DFT results

According to optB86b-vdW, the intermetallic VPtGa (110) surface (I4mm, No. 107) (9.8 Å film) (remark: doubtful: it includes the strain energy of another functional's geometry) has a specific surface energy of 2.0 J m⁻².
At the hybrid DFT (HSE06) level, the intermetallic Y3Cu4Zn2 (110) surface (C2/m, No. 12) (3.9 Å film) (remark: doubtful: it includes the strain energy of another functional's geometry) shows a specific surface energy of 1.3 J m⁻².
At the MACE-MPA-0 (machine-learned potential) level, the intermetallic Ti2RuNi2Al5 (101) surface (P4/mmm, No. 123) (8.6 Å film) shows a specific surface energy of 2.2 J m⁻².
According to DFT (r2SCAN), the intermetallic Zr2RuGa3 (10-10) surface (P63/mmc, No. 194) (4.5 Å film) has a specific surface energy of 1.6 J m⁻².
At the hybrid DFT (HSE06) level, a (010)-oriented surface of beryllium copper gallium selenide BeCuGaSe3 (Cm, No. 8) (7.7 Å film) shows a specific surface energy of 0.3 J m⁻².
According to hybrid DFT (HSE06), the intermetallic BaIrIn2 (110) surface (Cmcm, No. 63) (12.3 Å film) (remark: doubtful: it includes the strain energy of another functional's geometry) has a specific surface energy of 0.9 J m⁻².
According to PET-OMat-S (machine-learned potential), the intermetallic ZrTa5Mo6 (001) surface (Immm, No. 71) (6.8 Å film) has a specific surface energy of 2.6 J m⁻².
At the DFT (r2SCAN) level, a (010)-oriented surface of barium strontium aluminum arsenide Ba2SrAl2As4 (C2/m, No. 12) (8.3 Å film) shows a specific surface energy of 0.9 J m⁻².
According to r2SCAN+SOC, a (001)-oriented surface of hafnium niobium carbide Hf2Nb2C3 (C2/m, No. 12) (5.3 Å film) (remark: doubtful: it includes the strain energy of another functional's geometry) has a specific surface energy of 2.5 J m⁻².
According to DFT-PBEsol, the HfPo (001) surface (Fm-3m, No. 225) (11.9 Å film) has a specific surface energy of -1.0 J m⁻².
At the DFT (r2SCAN) level, the Pb4SnS4Te (11-20) surface (R3m, No. 160) (4.2 Å film) shows a specific surface energy of 0.2 J m⁻².
According to DFT (LDA), a (010)-oriented surface of indium gallium antimonide InGa2Sb3 (Cmc21, No. 36) (11.4 Å film) has a specific surface energy of 0.5 J m⁻².
At the hybrid DFT (HSE06) level, the intermetallic Zr4AuGa (101) surface (P4/mcc, No. 124) (8.4 Å film) (remark: doubtful: it includes the strain energy of another functional's geometry) shows a specific surface energy of 1.6 J m⁻².
At the PET-OMat-S (machine-learned potential) level, the (311) surface of Ni3Si (Pm-3m) (6.3 Å film) shows a specific surface energy of 2.2 J m⁻².
At the DFT (r2SCAN) level, the (100) surface of Co2AgCu (I4/mmm) (3.6 Å film) shows a specific surface energy of 1.6 J m⁻².
At the DFT-PBEsol level, the LiVSi2O6 pyroxene (001) surface (9.9 Å film) shows a specific surface energy of 1.3 J m⁻².